Computed values

When I substituting for Te (next to 3 Cu and 1 Sn) in Cu2SnTe3 (space group Cm) (1 in 15) is calculated with HSE, the mean density of states in a window of roughly ±0.4 eV centred on EF is 0.108 states/eV per atom.
We ran GGA-PBEsol on a neutral Y vacancy in LaYSeS (space group R3m) (28-atom cell) and found that its mean density of states in a window of roughly ±0.4 eV centred on EF is 0.430 states/eV per atom.
We ran r2SCAN+SOC on AlTa2Ti2C3 (space group P3m1) and found that its mean density of states in a window of roughly ±0.4 eV centred on EF is 0.272 states/eV per atom.
When a neutral aluminum vacancy defect (VAl) (site 3 of 3) in Al3W (space group Pmm2) (32-atom cell) is calculated with rev-vdW-DF2, the mean density of states in a window of roughly ±0.4 eV centred on EF is 0.366 states/eV per atom.